Calculated properties

Within HSE06 hybrid DFT, Pb6SeS3Te2 [C2] is found to have a mean separation ⟨d⟩ between sulfur and its 6 closest neighbors of 3.040 Å and a mean separation ⟨d⟩ between selenium and its 6 closest neighbors of 3.106 Å.

Pb6Sn2Te3S5 [Cm] was studied in r2SCAN meta-GGA, where its mean separation ⟨d⟩ between sulfur and its 6 closest neighbors equals 3.069 Å and its mean separation ⟨d⟩ between tellurium and its 6 closest neighbors equals 3.250 Å.